Computed values

[r²SCAN] Ni9 Pt2 W1 (100) (space group Immm, orthorhombic), slab: large: adsorption energy of H2O by r2SCAN = -0.58 eV, adsorption energy of NH3 by r2SCAN = -1.00 eV, adsorption energy of H2O less that of NH3 by r2SCAN = 0.42 eV
[r²SCAN] L10 NiPt (101) (space group P4/mmm, tetragonal), slab: large: adsorption energy of H2O by r2SCAN = -0.55 eV, adsorption energy of NH3 by r2SCAN = -0.92 eV, adsorption energy of H2O less that of NH3 by r2SCAN = 0.36 eV